First-principles data

NdB3O6 (C2/c)
functional: mBEEF
largest on-site spin moment: 2.702 μB

Br2 Cd1, Tl_{Cd} in a sheet, substitution level 1/12
functional: r²SCAN+rVV10
E_vac − E_VBM: 6.30 eV

Ge3 Ru1 Sr1 (P6₃/mmc, #194), neutral V_{Ge}, 30-atom supercell
functional: v2-sregTM
remark: doubtful: the average over energy may be far from the value at the Fermi level itself, and can even change the other way
near-Fermi-level density of states (DOS, window half-width ≈ 0.4 eV): 0.382 states/eV per atom

CrB-type VB
functional: HSE06
near-Fermi-level density of states (DOS, window half-width ≈ 0.2 eV): 0.225 states/eV per atom
average band velocity magnitude at E_F: 4.967 10⁵ m/s

At5 K4 Na1 (R3̄m, #166), neutral V_{At} (site 2 of 3), 30-atom supercell
functional: r2SCAN
remark: doubtful: the moment doesn't fit the electron count, so bands are partly filled on this k-mesh
calculated largest energy gap near the Fermi level: 2.774 eV
calculated E_LUMO − E_HOMO: 0.000 eV

Ga2 Ge1 O5 (Cmcm, #63), (001) surface, 14.4 Å thin film
functional: PBEsol
specific surface energy: 1.16 J m⁻²

stannite Cu₂ZnSnSe₄, vanadium dopant on a Cu site, substitution level 1/8
functional: PET-OMat-S (machine-learned potential)
substitution energy E_sub: 0.52 eV

Sr2HfTiO6 (C2/m), neutral F interstitial, 30-atom cell, from the pure elements
functional: r²SCAN+rVV10
remark: doubtful: it includes the strain energy of another functional's geometry
E_form: -0.45 eV

C2 Mo1 Si1 Ti2 (P6₃mc, #186), neutral Si_{C} (next to 3 Mo and 3 Ti), relative to the pure elements, supercell of 48 atoms
functional: PBEsol
E_form: 2.94 eV

Al1 Fe8 Ti3 (P3m1, #156), neutral V_{Ti} (next to 12 Fe and 4 Ti), 36-atom supercell
functional: PBEsol+DMFT
max. long-lived d moment (PM state): 0.997 μB
largest instantaneous d-shell magnetic moment: 2.034 μB

Cd2 Mg1 S3 (Cmc2₁, #36)
functional: WC
remark: doubtful: it includes the strain energy of another functional's geometry
enthalpy of formation: -0.93 eV per atom

In2Al6AsSb7 (P3m1), S substituting for Sb (site 6 of 7), 1 in 28
functional: r2SCAN
remark: doubtful: the moment doesn't fit the electron count, so bands are partly filled on this k-mesh
total spin moment m_s of the cell: 0.556 μB
largest on-site spin moment: 0.037 μB

Cu5 Ni6 Pt3 (Cm, #8)
functional: EAM (force field)
G_H: 60.78 GPa
E_VRH: 162.7 GPa
highest Γ-point phonon frequency of the simulation cell: 299.2 cm^-1
Poisson's ratio (Hill): 0.338
aggregate compressional wave velocity V_P: 4.433 km/s
isotropic aggregate V_S: 2.193 km/s

Ti1 Zn6 (R3̄m, #166), (0001) surface, 13.8 Å thin film
functional: HSE06
remark: doubtful: it includes the strain energy of another functional's geometry
specific surface energy: 1.07 J m⁻²

Ag5 Au4 In1, (100) film, approximately 7 Å thick, indexed in the ordered unit cell, with Pt on the outermost Ag sites
functional: HSE06
remark: doubtful
work function Φ: 5.00 eV

CuInAl4O8 (F-43m), neutral Al-on-In antisite, 56-atom cell
functional: r²SCAN+rVV10
calculated largest energy gap near the Fermi level: 1.113 eV
calculated E_LUMO − E_HOMO: 0.278 eV

As3 Ga3 In1 Sb1 (P3m1, #156), Al_{Ga} (next to 1 As and 3 Sb), substitution level 1/12
functional: r2SCAN
lattice constant a: 4.162 Å
lattice parameter c: 13.75 Å
avg. dopant–NN distance (4 neighbors): 2.566 Å
relative change in volume per atom: 0.131 %

MgPt2Ga (P63/mmc), neutral C interstitial, 32-atom cell
functional: OFR2
near-Fermi-level density of states (DOS, window half-width ≈ 0.4 eV): 0.325 states/eV per atom

Pb1 Sn1 Te2 (R3m, #160), (112̄0) surface, 8.8 Å thin film
functional: HSE06
E_vac − E_VBM: 4.84 eV

Ba1 La1 O4 V1 (Cmcm, #63)
functional: r2SCAN
total magnetic moment per atom: 0.29 μ_B/atom

Ti3SnC (C2/m), V substituting for Ti (site 2 of 2), 1 in 18
functional: optB88-vdW
near-Fermi-level density of states (DOS, window half-width ≈ 0.4 eV): 0.961 states/eV per atom

6H-BaRuO₃
functional: optB86b-vdW
remark: doubtful: it includes the strain energy of another functional's geometry
enthalpy of formation: -2.06 eV per atom

O4 Pb3 (Pbam, #55), Ge_{Pb} (site 2 of 2), substitution level 1/12
functional: r2SCAN
lattice constant a: 6.997 Å
lattice parameter b: 9.928 Å
lattice parameter c: 3.431 Å
avg. dopant–NN distance (6 neighbors): 2.459 Å
relative change in volume per atom: -0.109 %

Li6NCl3 (P-3m1), (11-20) surface, 7.2 Å film
functional: HSE06
electron affinity: 1.50 eV